Simulation summary

DFT (PBEsol) run on ZnCdGeS₄ (I-4) finished: static dielectric constant κ = 9.8
DFT (PBEsol) run on Al₄In₃P₃As₄ (R3m) (remark: doubtful) finished: static dielectric constant κ = 12.9